ZrSiC₂ (space group P3m1), As_C center (site 6 of 6), site fraction 1/18 by DFT (PBEsol) -> substitution energy -0.61 eV
Ti3CN2 (space group I4/mmm), (001) surface, 12.7 Å film by DFT (PBEsol) -> density of states within about 0.2 eV of the Fermi level 0.349 states/eV per atom
A-type Y₂O₃ by HSE06 hybrid DFT -> theoretical widest gap near the Fermi level 5.806 eV, theoretical gap between filled and empty levels 5.806 eV; vs observed: Y2O3 (Ia-3): band gap 5.6 eV (approximate value)
Ga₇FeSe₈ (space group Cm), intermediate pair by DFT (PBEsol) (remark: doubtful: the moment doesn't fit the electron count, so bands are partly filled on this k-mesh) -> net spin moment of the cell 6.886 μB, largest spin moment on one atom 2.836 μB
MgMnTe₂ (space group P3m1), Mn_Mg (q = 0) center (site 3 of 3), 36 atoms/cell by DFT (PBEsol) -> theoretical widest gap near the Fermi level 0.259 eV, theoretical gap between filled and empty levels 0.259 eV
RuCuAl₂ (space group P4/mmm), Cd_Al center, site fraction 1/16 by r2SCAN meta-GGA -> substitution energy 1.91 eV
1T-TiSe₂ (space group P-3m1), two-dimensional (2D) nanosheet, 4-layer-thick film by PBE+D3(BJ) -> mean distance to the nearest neighbour 2.542 Å, height between the outermost atoms 20.86 Å, mean spacing of the layers 5.908 Å
ordered Ba₀.₅Sr₀.₅CdAs₂O₇ (space group P1) by DFT-LDA -> mean electron mass 0.36 m_e
In₂GaAs₃ (space group Imm2), (100) facet, 8.4 Å thick film by DFT-LDA -> surface energy 0.66 J/m2
TiSiO4 (space group Cmmm), (100) surface, 12.6 Å film by DFT (PBE) -> electron affinity 6.24 eV
GeLuScTiO6 (space group R3) by DFT-LDA -> theoretical widest gap near the Fermi level 1.788 eV, theoretical gap between filled and empty levels 1.788 eV
BaSr3 (space group Fm-3m) by DFT (PBE) -> density of states within about 0.4 eV of the Fermi level 1.433 states/eV per atom, shear modulus (Hill average) 5.93 GPa, Young's modulus (Hill average) 15.10 GPa, energy of mixing from Sr and Ba in the Im-3m structure 3.327 meV/atom, Poisson's ratio (Hill average) 0.273
Zn2ScGa3O8 (space group R-3m) by MACE-MPA-0+D3(BJ) (machine-learned potential) -> transverse speed of sound in a polycrystal 3.557 km/s, elastic Debye temperature 533.4 K
TiCrC2 (space group R-3m), (11-20) surface, 7.3 Å film by DFT (PBEsol) (remark: doubtful) -> work function 4.43 eV
ordered W₀.₅Mo₀.₅S₁.₅Te₀.₅ (space group P3m1) by HSEsol -> theoretical widest gap near the Fermi level 0.981 eV, theoretical gap between filled and empty levels 0.981 eV
half-Heusler YPtBi, Biᵢ (q = 0) center, 24-site supercell, all Δμ = 0 relative to the elemental phases by DFT (PBE) (remark: doubtful: it includes the strain energy of another functional's geometry) -> defect formation energy 3.96 eV
NaZnSb (space group P4/nmm), (100) facet, 11.0 Å thick film by DFT (PBEsol) -> mean distance to the nearest neighbour 2.825 Å, distance between the film's outermost nuclei 9.210 Å, shortest distance between two atoms 2.600 Å
ordered Sn₀.₂₅Ge₀.₂₅Si₀.₅CrSe₃, two-dimensional (2D) nanosheet by DFT (PBE) (remark: doubtful) -> electron affinity 4.81 eV
PdAuSn₈ (space group C222), (010) facet, 17.4 Å thick film by DFT (PBE) (remark: doubtful: it includes the strain energy of another functional's geometry) -> surface energy 0.48 J/m2
ThCo₂As₂ (space group P4/nmm), (100) facet, 8.3 Å thick film by DFT-LDA -> theoretical band gap 0.00 eV
ordered Hf₀.₂₅Zr₀.₅Ti₀.₂₅O₂ (space group I-4), La_Zr center (4-fold site), site fraction 1/8 by WC (remark: doubtful: the moment doesn't fit the electron count, so bands are partly filled on this k-mesh) -> net spin moment of the cell 0.645 μB, largest spin moment on one atom 0.038 μB
epsilon-TaN (space group P-62m) by DFT (PBEsol) -> density of states within about 0.2 eV of the Fermi level 0.096 states/eV per atom
ordered NiCl₁.₅Br₀.₅ (space group C2/m), two-dimensional (2D) nanosheet, 2-layer-thick film by DFT (PBE) -> largest spin moment on one atom 1.474 μB
GeSb₂Se₂Te₂ (space group R3m) by rev-vdW-DF2 -> energy of formation -0.19 eV/atom
ordered Cd₀.₅Zn₀.₅O (space group R3m), (11-20) facet, 3.4 Å thick film by DFT (PBE) -> electron affinity 4.01 eV
FeB (space group Pnma), (001) facet, 5.9 Å thick film by DFT (PBEsol) -> surface energy 3.28 J/m2
ordered In₀.₅Al₀.₂₅Ga₀.₂₅P (space group Cm) by r2SCAN meta-GGA -> theoretical smallest direct gap 1.655 eV
TaS₂, Cl_S center in a sheet, site fraction 1/24 by DFT (PBEsol) -> density of states within about 0.4 eV of the Fermi level 0.374 states/eV per atom
Mg6Zn6S5ClSe6 (space group P3m1), middle pair by DFT (PBEsol) (remark: doubtful: it includes the strain energy of another functional's geometry) -> interaction energy of the pair (negative for attraction) 0.012 eV
MnAuZn₂ (space group P4/mmm), (110) facet, 7.8 Å thick film by DFT (PBEsol) -> net moment 0.80 μB/atom
PdPt (space group P4/nmm), (100) surface, 5.5 Å film by DFT (PBE) (remark: doubtful: it includes the strain energy of another functional's geometry) -> surface energy 1.77 J/m2
AgAl (space group R-3m), (11-20) surface, 8.9 Å film by DFT (PBE) (remark: doubtful) -> density of states within about 0.2 eV of the Fermi level 0.396 states/eV per atom